Q: What does PBEsol+D3(BJ)+SOC give for PoTeSe4 (space group P2/m) (remark: doubtful: it includes the strain energy of another functional's geometry)?
A: The energy of mixing from TeSe2 and PoSe2 in the R-3m structure is 0.866 meV/atom.